First-principles data

NiHfTe4 (P2_1/m, #11) was studied in r²SCAN+rVV10, where its calculated band gap equals 0.00 eV.

Sc6MnNi (Aea2, #41) was studied in DFT (r2SCAN), where its volume per atom equals 21.9 Å3/atom.

Within DFT (r2SCAN), TiMn3C (P4/nmm, #129) is found to have a mass per unit volume of 5.98 g cm⁻³, an E_hull (compound itself excluded from the hull) of 27 meV atom⁻¹, an E_coh per atom of 4.76 eV atom⁻¹ and an electronic density of states at the Fermi level N(E_F) of 0.41 per eV per atom.

Within DFT (r2SCAN), FeIr (P-6m2, #187) is found to have a ΔH_f of -0.09 eV atom⁻¹.